Computed values

HfZrNb2Si2 (No. 107)
functional: PBEsol
remark: without LO-TO splitting
top optical phonon: 363 cm⁻¹

Ag2SnTe3 (No. 36)
functional: PBEsol
remark: without LO-TO splitting
top optical phonon: 188 cm⁻¹

ZrCoCu2 (I4/mmm)
functional: EAM (force field)
remark: doubtful: it relaxed to a cell whose proportions differ from the given one's by over 8%; without LO-TO splitting
top optical phonon: 285 cm⁻¹

HfFe4Ge6 (I-42m)
functional: PBEsol
remark: without LO-TO splitting
top optical phonon: 391 cm⁻¹